crystal, symmetry, system, theory, average distance from each atom to its closest neighbor [Å], separation of the film's two opposite outermost atomic planes [Å], minimum atomic pair distance r_min [Å]
Ag3CaSr2(10-10), "P-3m1, #164", 9.3 Å thick layer, r2SCAN meta-GGA, 3.088, 8.590, 2.986